compound & space group & case & method & remark & result \\
\hline
W & Im-3m & slip by 1/2[1-11] on (110), under 3% tensile strain along the plane's normal, counting the work against that constant stress & PBEsol on r2SCAN geometries & not checked against measurements & γ$_{us}$ (normal relaxation only) 1536 mJ/m² \\
AlRu & Pm$\bar{3}$m & [001](110) slip, under 2% compressive biaxial strain in the plane & LDA on r2SCAN geometries & not checked against measurements & γ$_{us}$ (normal relaxation only) 1154 mJ/m² \\
GaN & F$\bar{4}$3m & slip by 1/6[11$\bar{2}$] on the (111) plane, in the glide set & DFT-r2SCAN & not checked against measurements & γ$_{us}$ (normal relaxation only) 1843 mJ/m²; u$_{max}$/u$_{slip}$ on the γ-line, with relaxation only perpendicular to the slip plane 0.5; maximum restoring stress, relaxation along the plane normal only 32.55 GPa; generalized stacking fault energy (GSFE) at the end of the slip path, relaxed only normal to the fault plane -53.7 mJ/m² \\
CdTe & F-43m & slip by 1/2[1-10] on (111), in the shuffle set, under 2% compressive biaxial strain in the plane & PBEsol on r2SCAN geometries & not checked against measurements & γ$_{us}$ (normal relaxation only) 417 mJ/m² \\
GaSb & F$\bar{4}$3m & slip by 1/2[1$\bar{1}$0] on the (111) plane, in the shuffle set, under 3% compressive strain along the plane's normal, counting the work against that constant stress & HSE06 on r2SCAN geometries & not checked against measurements; the cell has little or no gap & unstable stacking fault energy γ$_{usf}$ with in-plane relaxation also allowed 995 mJ/m² \\
PdGe & Pnma & [100](010) slip, between atomic planes 1.78 Å apart, axes b < a < c & RPBE on r2SCAN geometries & not checked against measurements & γ$_{us}$ (normal relaxation only) 1008 mJ/m² \\
AlIr & Pm$\bar{3}$m & [001](110) slip, under 3% compressive strain along the plane's normal, counting the work against that constant stress & RPBE on r2SCAN geometries & not checked against measurements; the true top may lie between two points & unstable stacking fault energy γ$_{usf}$ with in-plane relaxation also allowed 1013 mJ/m² \\
AlN & P63mc & slip by 1/3[1-100] on (0001), in the glide set, with 2×10²⁰ free holes per cm³ & LDA on r2SCAN geometries & not checked against measurements & γ$_{us}$ (normal relaxation only) 2390 mJ/m²; generalized stacking fault energy (GSFE) at the end of the slip path, relaxed only normal to the fault plane 197 mJ/m² \\
SnAg$_{3}$ & Pmmn & [100](010) slip, between atomic planes 2.40 Å apart, axes b < c < a & LDA on r2SCAN geometries & not checked against measurements & γ$_{us}$ (normal relaxation only) 445 mJ/m² \\
Si & Fd$\bar{3}$m & slip by 1/2[1$\bar{1}$0] on the (111) plane, in the glide set & LDA on r2SCAN geometries & not checked against measurements & unstable stacking fault energy γ$_{usf}$ with in-plane relaxation also allowed 1772 mJ/m² \\
BN & F$\bar{4}$3m & slip by 1/2[1$\bar{1}$0] on the (111) plane, in the shuffle set, with 10×10²⁰ free holes per cm³ & PBEsol on r2SCAN geometries & not checked against measurements & unstable stacking fault energy γ$_{usf}$ with in-plane relaxation also allowed 6402 mJ/m² \\
Rh & Fm-3m & slip by 1/2[110] on (001) & PBEsol on r2SCAN geometries & not checked against measurements & γ$_{us}$ (normal relaxation only) 1198 mJ/m² \\